First-principles data

Within PET-OMat-S (machine-learned potential), Ti2Zr2BiSb in Cmcm (remark: doubtful: the cell and its end members may not have kept one structure) is found to have an energy of mixing from TiZrBi and TiZrSb in the I4/mmm structure of 6.562 meV/atom.
Within HSEsol, Ti4Zr4BiSb3 in Amm2 (remark: doubtful: the cell and its end members may not have kept one structure) is found to have an energy of mixing from TiZrBi and TiZrSb in the I4/mmm structure of 2.085 meV/atom.